[r²SCAN] Cs3Pb4F12 (space group No. 229): n(Cs 5p) per atom summed over filled states = 5.9, barycentre of the filled part of the Cs 5p band referenced to the Fermi energy = -7.00 eV, n(Pb 6s) per atom summed over filled states = 1.8, barycentre of the filled part of the Pb 6s band referenced to the Fermi energy = -5.19 eV, n(Pb 6p) per atom summed over filled states = 0.7, barycentre of the filled part of the Pb 6p band referenced to the Fermi energy = -4.24 eV
[r²SCAN] ZrTi2C3 (space group No. 164): optical dielectric constant (real part, 633 nm) = 5.0, imaginary permittivity ε″ at 633 nm = 16